Simulation summary

Compound, System, Theory, Remark, Result
bare (111) face of copper, "reaction SiH3(NiPr2) → SiH2(NiPr2)* + H* (SiH3(NiPr2) = (diisopropylamino)silane), cell footprint 0.88 nm²", RPBE//r²SCAN+rVV10, not checked against measurements, "reaction energy from the separated reactants to the adsorbed products, with the surface annealed 0.14 eV"
the reaction CH3C(CH)CH3* → CH3C(C)CH3* + H* on Ru(0001), -, RPBE//rev-vdW-DF2, not checked against measurements, reaction energy with each species adsorbed separately -0.53 eV
amorphous Si3N4 with 4.3×10¹⁴ cm⁻² NH2 and 4.3×10¹⁴ cm⁻² NH, "reaction N-H* + Ru(dmpd)2 → N-Ru(dmpd)* + Hdmpd (Ru(dmpd)2 = bis(2,4-dimethylpentadienyl)ruthenium) at a full inhibitor layer of acetic acid (bound by AcOH + NH2* → C2H3O2* + NH3; 4.3 per nm²), cell footprint 1.16 nm²", ωB97M-V//r²SCAN+rVV10, not checked against measurements; its edge-sharing tetrahedra may be unusually reactive; one patch of a glass that a learned potential made; the slab has a lower form, overall energy change of reaction from isolated reactants to isolated products 1.53 eV
reaction Mo(C6H6)2* → Mo(cyclo[CCHCHCHCHCH])(C6H6)* + H* on Si-terminated hexagonal MoSi2(10-11), -, r²SCAN+rVV10//rev-vdW-DF2, this method puts whole depositions too far uphill, reaction energy with each species adsorbed separately -1.92 eV
the reaction CH2CH* → CH2C* + H* on Si-terminated TaSi2(10-12), -, optB88-vdW//rev-vdW-DF2, not checked against measurements, reaction energy with each species adsorbed separately -0.13 eV
CH2CN(ads) → CH2(ads) + CN(ads) on mixed-terminated (Al/Co) CoAl(110), -, RPBE//rev-vdW-DF2, not checked against measurements, reaction energy with each species adsorbed separately 0.10 eV
"reaction SiHCH2CHCH2(a) → SiCH2CHCH2(a) + H(a) on PtSi(011), Si termination, b < a < c axis convention", -, optB88-vdW//rev-vdW-DF2, not checked against measurements, reaction energy with each species adsorbed separately -0.17 eV
"bare Si(111), with adatoms and rest atoms (2×2)", "etch step Cl2(g) → 2 Cl (each on 1 Si) (Cl2 breaking its Cl-Cl bond), simulation cell with a 1.54 nm² cross-section parallel to the surface", RPBE//r²SCAN+rVV10, not checked against measurements, ΔE from the separated reactants to the product -4.67 eV
"reaction SiH2F2(a) → SiH2F(a) + F(a) on IrSi(011), Si termination, b < a < c axis convention", -, optB88-vdW//rev-vdW-DF2, not checked against measurements, reaction energy with each species adsorbed separately -1.35 eV
elementary step AlH(CH3)2Cl* + * → AlH(CH3)2* + Cl* on Al3Ta(110) with Al termination, -, optB88-vdW//rev-vdW-DF2, this method puts whole depositions too far uphill, reaction energy with each species adsorbed separately -0.03 eV
elementary step CO* -> C* + O* on the W(110) surface, -, rev-vdW-DF2, not checked against measurements, reaction energy with each species adsorbed separately -1.85 eV
bare TiN(100), "reaction OctSH → C8H17S* + H* (by S-H scission, with the H going to the surface's N; OctSH = 1-octanethiol), 1.78 nm² cell", r²SCAN+rVV10, not checked against measurements, E(adsorbed products) − E(separated reactants) -1.60 eV
OH-terminated amorphous SiO2 (4.1 OH nm⁻²), "reaction [C6H5O3P]H* + MoCl5 → [C6H5O3P]MoCl4* + HCl at a full inhibitor layer of phenylphosphonic acid (bound by PhPO3H2 + OH* → PC6H6O3* + H2O; 3.4 per nm²), less one molecule per cell,, cell footprint 1.45 nm²", r²SCAN+rVV10, not checked against measurements; a chelated product may be lower; one patch of a glass that a learned potential made; the slab has a lower form, overall energy change of reaction from isolated reactants to isolated products 0.47 eV
cyclo[CH2CH2CH2CHCH](a) → cyclo[CH2CH2CHCHCH](a) + H(a) step on a RuAl(100) slab with Al termination, -, optB88-vdW//rev-vdW-DF2, not checked against measurements, reaction energy with each species adsorbed separately 0.22 eV
NBN* dissociation to BN* + N* at the (111) surface of iridium, -, r²SCAN+rVV10//rev-vdW-DF2, not checked against measurements, reaction energy with each species adsorbed separately -0.64 eV
4H-SiC(11-20) covered with H, "reaction H(g) + H* → H2(g) (abstraction by a radical) at a surface Si atom, cell cross-section 1.07 nm² parallel to the surface", r²SCAN+rVV10, not checked against measurements, "reaction energy after desorption of the gaseous product, relative to the separated reactants -0.76 eV; E_rxn with the gaseous product still adsorbed, relative to the separated reactants -0.82 eV; desorption energy of the volatile product 0.05 eV"
Rh(211): cyclo[CCCH2CH2CCHCH2CH]* → cyclo[CCCH2CH2CCCH2CH]* + H*, -, RPBE//rev-vdW-DF2, not checked against measurements, reaction energy with each species adsorbed separately -0.41 eV
reaction RhCl3* + Si* → RhCl2* + SiCl* on Si-terminated MnP-type RhSi(011) (axes b < a < c), -, rev-vdW-DF2, this method puts whole depositions too far uphill, reaction energy with each species adsorbed separately -0.52 eV
the reaction CH3CH2I* → C2H5* + I* on Mo(110), -, optB88-vdW//rev-vdW-DF2, not checked against measurements, reaction energy with each species adsorbed separately -1.96 eV
breakup of surface-bound CCCC into adsorbed CCC and a C adatom on the ruthenium/silicon-terminated (110) face of RuSi with the CsCl crystal structure, -, r²SCAN+rVV10//rev-vdW-DF2, not checked against measurements; the surface itself rearranges, reaction energy with each species adsorbed separately -0.09 eV
"hydroxylated monoclinic ZrO2(-111), with 4.5 bridging OH per nm²", "reaction O-H* + Ru(dmbd)(CO)3 → O-Ru(CO)3(dmbd·H)* (Ru(dmbd)(CO)3 = tricarbonyl(2,3-dimethylbutadiene)ruthenium), 1.33 nm² cell", r²SCAN+rVV10, not checked against measurements, "reaction energy from the separated reactants to the adsorbed products, with the surface annealed -0.50 eV"
"CH3CH(CH3)O* → CH3C(CH3)O* + H* on C49 TiSi2(021) (Si-terminated, a < c < b setting)", -, RPBE//rev-vdW-DF2, not checked against measurements; the surface itself rearranges, reaction energy with each species adsorbed separately 0.68 eV
amorphous WO3 with 4.1 OH per nm² (a model of tungsten's native oxide), "reaction OH* + aniline → NHPh* + H2O, 1.46 nm² cell", HSE06-D3(BJ)//r²SCAN+rVV10, not checked against measurements; one patch of a glass that a learned potential made, "overall energy change of reaction from isolated reactants to isolated products -0.20 eV; energy of the separated products relative to the separated reactants, with surface annealing -0.12 eV"
OH-terminated amorphous HfO2 (6.7 OH nm⁻²), "reaction O-H* + HfCp2Cl2 → O-Hf(C5H5)2Cl* + HCl (HfCp2Cl2 = dichlorobis(cyclopentadienyl)hafnium) at a full inhibitor layer of (dimethylamino)trimethylsilane (bound by SiMe3(NMe2) + H* → SiC3H9* + C2H7N; 2.5 per nm²), less one molecule per cell,, cell footprint 1.19 nm²", optB88-vdW//r²SCAN+rVV10, not checked against measurements; one patch of a glass that a learned potential made, overall energy change of reaction from isolated reactants to isolated products -0.12 eV